crystal, system, functional, remark, ω_soft (E ∥ a) [cm⁻¹], polar soft-mode frequency ω_SM along b [cm⁻¹], soft phonon frequency for polarization along c [cm⁻¹], relative weight of the soft mode in the phonon part of the permittivity (E ∥ a), Δε_soft/ε_ion along b, "soft-mode fraction of the ionic dielectric tensor component ε_ion,cc"
(111) superlattice composed of the perovskites SrTiO3 and LaScO3, "1 and 1 cation planes in turn, stress-free, space group Pc, pseudocubic axes a ≤ b ≤ c", DFT (LDA), "the same calculation in r2SCAN+rVV10 missed its lab check; the cell is polar, so this may be a frozen ferroelectric's response; omits the quantum motion that keeps real SrTiO3 non-polar", 139, 167, 167, 0.12, 0.14, 0.14